Computed values

With TASK, we obtain for a two-dimensional crystal of Mg2Ga2S5 (P-3m1) (2L) an orientationally averaged effective hole mass (harmonic average) of 0.663 m0.